Task: estimate the DFT (PBEsol) result for tetragonal BaMnPBi [I4/mmm].
Answer: magnetic moment 0.00 μB per atom

Task: estimate the DFT (PBE) result for Sc5Al3N8 [P3m1].
Answer: average electron effective mass 0.36 m_e

Task: estimate the DFT (PBE) result for rock-salt SnSb (+2% uniaxial strain parallel to [111]) (remark: doubtful).
Answer: uniaxial stress σ (positive in tension) 0.465 GPa

Task: estimate the PBE0@PBE result for monoclinic ordered Ge1.5Si1.5N4 [C2] (ε_biax = +1% in the (010) plane).
Answer: calculated smallest valence-to-conduction band gap at the same k-point 5.211 eV

Q: What does DFT (PBE) give for Mo [Fm-3m]?
A: The DOS near EF (about ±0.2 eV) is 1.207 states/eV per atom and the average Fermi velocity is 5.608 10⁵ m/s.

Q: What does SevenNet-0 (machine-learned potential) give for tetragonal Rb3NbO8 [I-42m]?
A: The average volume per atom is 18.0 Å³ per atom.

Task: estimate the PET-OMat-S (machine-learned potential) result for Sn3S2Se [P-3m1].
Answer: average volume per atom 25.9 Å³ per atom

Q: What does rSCAN give for CaMnN2 [P63/mmc] (spins alternating (0001) planes)?
A: The largest atomic spin magnetic moment is 3.037 Bohr magnetons.